Calculated properties

Within r2SCAN meta-GGA, PtScSi [Pnma] is found to have a root-mean-square Fermi velocity of 5.17 10⁵ m/s. Within r2SCAN meta-GGA, Pt2Si2Tm [I4/mmm] is found to have a root-mean-square Fermi velocity of 5.83 10⁵ m/s. Within r2SCAN meta-GGA, Nb4NiSi [P4/mcc] is found to have a root-mean-square Fermi velocity of 2.20 10⁵ m/s.